{"formula": "NaIn2AlCl6", "sg": "P-3m1", "xc": "r2SCAN+rVV10", "electron band mass [m_e]": 0.61}
{"formula": "lithium orthotitanate", "sg": "Cmcm", "xc": "r2SCAN meta-GGA", "electron band mass [m_e]": 8.10}